Crystal & System & Method & Initial-state Bader charge of C (no core hole) [e] & net Bader charge of the core-ionized carbon atom, core-hole charge included [e] & ΔN_Bader of the adsorbate (core-hole state minus ground state, overestimates charge transfer) & CLS_max − CLS_min for C 1s over like atoms (initial state) [eV] \\
\hline
hydroxylated α-Al2O3(0001), with 15.3 bridging OH per nm² & C atom (in a molecule with no bond to the surface; bonded to 3 H and C; one of 6 alike) of intact adsorbed Mo(NtBu)2(NMe2)2, coverage 0.73 per nm² & r²SCAN on r²SCAN+rVV10 geometries & 0.03 & -1.10 & 0.06 & 0.18 \\